According to r2SCAN molecular dynamics, a recoil event initiated on the antimony sublattice of gallium(III) antimonide (F-43m) (PKA bonded to 4 Ga, 144-atom supercell, T = 0 K, recoil about 3° off [111] and 68° from the direction to a bonded neighbor, impact parameter 2.3 Å with the Ga atom 4.5 Å ahead, single trajectory at a PKA energy of 11.9 eV) has a distance of the struck atom from its site (at 865.92 fs) of 5.20 Å.